Calculated properties

Task: estimate the r2SCAN meta-GGA result for an In atom (with a share of the trapped electrons; neighbours O at 2.05, 2.10, 2.15 and 2.22 Å; nearest metal In at 2.81 Å; 5.82 Å from the defect) at an O vacancy holding one H (charge -1; as H on metal; the missing O was bonded to 2 Ga and 1 Zn; nearest metals Ga at 1.8 Å, Zn at 2.0 Å, Ga at 2.8 Å, Zn at 3.1 Å and Zn at 3.6 Å) in low-density amorphous InGaZnO₄ (5.24 g/cm³) (remark: a learned potential made the glass; it may ionize in a larger cell; metals trap two of the electrons, and in HSE06 such forms are almost never as stable as charge +1).
Answer: gain of s electrons in the atom's sphere (relative to the same atom without the defect) 0.05